Computed values

Ca3Mg2AgTl6Al3 in F222, orthorhombic
functional: GGA-PBEsol
remark: doubtful: the cell and its end members may not have kept one structure
mixing energy relative to CaMgTl2Al and CaAgTl2Al in the I-4m2 structure: -0.498 meV per atom